Computed values

| Formula | Space group | Theory | Formation energy [eV/atom] |
|---|---|---|---|
| HfZr5C4 | C2/m | r²SCAN | -0.83 |